Simulation summary

UPt (space group Cmcm), +2.4% biaxial strain parallel to (001) by WC → DOS within ~0.2 eV of EF 2.180 states/eV per atom, mean magnitude of the group velocity on the Fermi surface 1.438 10⁵ m/s, spin polarization around the Fermi energy 30.66 %
Mn3PtPd2 (space group P4/mmm) by LDA (remark: not the ground state) → DOS within ~0.2 eV of EF 0.609 states/eV per atom, spin polarization around the Fermi energy -36.56 %, max. atomic spin moment ms 3.692 μB
Fe2NiAl3 (space group P4/mmm) by rev-vdW-DF2+SOC → DOS within ~0.2 eV of EF 0.790 states/eV per atom, max. atomic spin moment ms 0.448 μB, largest absolute orbital contribution to an atom's magnetic moment 0.030 μB
Ni2CuIn5 (space group Imm2), under 8 GPa pressure by PBEsol → DOS within ~0.2 eV of EF 0.402 states/eV per atom
Pt2AuTe6 (space group P-31m) by PBEsol → DOS within ~0.2 eV of EF 0.476 states/eV per atom, modulus of rigidity (Hill average) 36.41 GPa, Young's modulus (Voigt–Reuss–Hill average) 93.42 GPa, elastic tensor component C11 143.4 GPa, elastic tensor component C12 54.17 GPa, elastic tensor component C13 48.93 GPa
epsilon-Mn4N by LDA+SOC → DOS within ~0.2 eV of EF 1.714 states/eV per atom, max. atomic spin moment ms 3.430 μB, largest absolute orbital contribution to an atom's magnetic moment 0.010 μB; vs measured: ordered moment = 3.9 μB (for Mn, corner site, neutron diffraction)
Ta2Nb2CN3 (space group Cm) by HSEsol → DOS within ~0.2 eV of EF 0.256 states/eV per atom
B2 PdAl (space group Pm-3m), +1.6% biaxial strain parallel to (001), zero out-of-plane strain by r2SCAN → DOS within ~0.2 eV of EF 0.305 states/eV per atom, mean magnitude of the group velocity on the Fermi surface 10.95 10⁵ m/s, total energy per atom referenced to zero strain 7.509 meV/atom, mean in-plane stress σ∥ (positive = tensile) 5.168 GPa
Pb2SO (space group Pmma) by N12 → DOS within ~0.2 eV of EF 0.037 states/eV per atom
Mn2MoN (space group R3m), -1% biaxial strain parallel to (11-20) by r2SCAN → DOS within ~0.2 eV of EF 0.764 states/eV per atom, mean magnitude of the group velocity on the Fermi surface 2.556 10⁵ m/s, spin polarization around the Fermi energy -23.70 %, max. atomic spin moment ms 2.652 μB
TiRuAl5 (space group P4/mmm), -3% biaxial strain parallel to (001) by HSE06 → DOS within ~0.2 eV of EF 0.247 states/eV per atom
IrCoAl2 (space group P4/mmm), +3% biaxial strain parallel to (001) by HSE06 → DOS within ~0.2 eV of EF 0.193 states/eV per atom, spin polarization around the Fermi energy 1.76 %, max. atomic spin moment ms 1.081 μB
YLiGa (space group C2/m) by PBEsol+SOC → DOS within ~0.2 eV of EF 0.563 states/eV per atom
WFe3Ni4 (space group I4/mmm), under 4 GPa pressure by PBEsol → DOS within ~0.2 eV of EF 0.978 states/eV per atom, spin polarization around the Fermi energy -24.81 %, max. atomic spin moment ms 2.473 μB
CrRh6Pt (space group P4/mmm) by PBEsol+SOC → DOS within ~0.2 eV of EF 1.137 states/eV per atom, max. atomic spin moment ms 1.217 μB, largest absolute orbital contribution to an atom's magnetic moment 0.016 μB
PtAgCuAl (space group Pmmm) by PBEsol+SOC → DOS within ~0.2 eV of EF 0.383 states/eV per atom
Ba2GaSe (space group Cmcm), [100], [001] shear strain component = +1.5% by r2SCAN → DOS within ~0.2 eV of EF 0.625 states/eV per atom, total energy per atom referenced to zero strain 0.689 meV/atom, shear stress τ 0.396 GPa
Y2ZrIr3 (space group P4/mmm), +2% biaxial strain parallel to (001), zero out-of-plane strain by v2-sregTM (remark: doubtful) → DOS within ~0.2 eV of EF 0.580 states/eV per atom
WSbBi (space group C2/m) by optB88-vdW → DOS within ~0.2 eV of EF 0.474 states/eV per atom
Au2CuPbSe4 (space group I-42m) by r2SCAN → DOS within ~0.2 eV of EF 0.563 states/eV per atom
KRuO3 (space group R-3), +4.5% biaxial strain parallel to (0001) by optB86b-vdW (remark: doubtful: the average over energy may be far from the value at the Fermi level itself, and can even change the other way) → DOS within ~0.2 eV of EF 0.557 states/eV per atom
TiMn2Ga (space group Fm-3m) by LDA (VWN) (remark: doubtful) → DOS within ~0.2 eV of EF 0.715 states/eV per atom, mean magnitude of the group velocity on the Fermi surface 1.714 10⁵ m/s, spin polarization around the Fermi energy -67.68 %, max. atomic spin moment ms 1.895 μB
Mg2Pd6B (space group Fm-3m) by mBEEF → DOS within ~0.2 eV of EF 0.337 states/eV per atom
Hf3TiPt6 (space group Amm2), -0.5% biaxial strain in the (001) plane by PBEsol → DOS within ~0.2 eV of EF 0.514 states/eV per atom, total energy per atom referenced to zero strain 0.995 meV/atom, mean in-plane stress σ∥ (positive = tensile) -1.845 GPa
rhombohedral Bi (space group R-3m), -1% biaxial strain in the (10-10) plane by r2SCAN → DOS within ~0.2 eV of EF 0.071 states/eV per atom, total energy per atom referenced to zero strain 1.087 meV/atom, mean in-plane stress σ∥ (positive = tensile) -0.487 GPa
MoRu6Co (space group Cmm2) by MS-B86bl → DOS within ~0.2 eV of EF 0.940 states/eV per atom
TaOsAgO6 (space group P312), +1% biaxial strain parallel to (0001) by HSE06 → DOS within ~0.2 eV of EF 0.108 states/eV per atom, spin polarization around the Fermi energy 100 %, max. atomic spin moment ms 1.764 μB
Nb5Se4 (space group I4/m), +1% biaxial strain parallel to (110) by WC → DOS within ~0.2 eV of EF 0.566 states/eV per atom
RePt6Zn (space group P4/mmm) by LDA → DOS within ~0.2 eV of EF 0.796 states/eV per atom
BaAg2 (space group P6/mmm) by mBEEF → DOS within ~0.2 eV of EF 0.376 states/eV per atom, mean magnitude of the group velocity on the Fermi surface 6.586 10⁵ m/s
MgPt4PdSb (space group P4/mmm) by WC → DOS within ~0.2 eV of EF 0.381 states/eV per atom
LaPtAu2 (space group C2/c), under 4.5 GPa pressure by AM05 → DOS within ~0.2 eV of EF 0.426 states/eV per atom